{"compound": "C7H7LiO4", "space_group": "P2_1/c, #14", "system": "chlorine-for-oxygen substitution (Cl_{O}), site 4e at 0.07 0.14 0.79, in equilibrium with the phases into which the crystal would decompose", "method": "r2SCAN+rVV10 with HSE06 band edges", "remark": "further charges may be stable", "defect formation energy E^f for a mid-gap Fermi level [eV]": 2.06}
{"compound": "MgCd7Te8", "space_group": "F-43m", "system": "Cd vacancy, site 4b at 0.5 0.5 0.5, in the growth that favours it most", "method": "r2SCAN+rVV10 with HSE06 band edges", "remark": "further charges may be stable", "defect formation energy E^f for a mid-gap Fermi level [eV]": 1.20}
{"compound": "Ag2 Cd1 Se3 Si1 Te1", "space_group": "Cm, #8", "system": "indium-for-cadmium substitution (In_{Cd}), in the growth that favours it most", "method": "r2SCAN+rVV10 with HSE06 band edges", "remark": "further charges may be stable", "defect formation energy E^f for a mid-gap Fermi level [eV]": 0.44}
{"compound": "yttrium aluminum monoclinic", "space_group": "P2_1/c, #14", "system": "fluorine-for-oxygen substitution (F_{O}), site 4e at 0.08 0.51 0.39, in the growth that favours it most", "method": "r2SCAN with HSE06 band edges", "defect formation energy E^f for a mid-gap Fermi level [eV]": -1.19}